Simulation summary

The $\mathrm{S_{N}}$ defect (site 2 of 2) in MgSc$_3$N (P1, #1) (sublattice concentration 1/6) was studied in DFT (PBEsol), where its D(E) averaged from about 0.4 eV below to about 0.4 eV above E$_F$ equals 0.960 states/eV per atom.

The (110) surface of TiTa2Se4 (C2/m) (13.1 Å film) was studied in PET-OMat-S (machine-learned potential), where its surface energy γ equals 0.88 J/m2.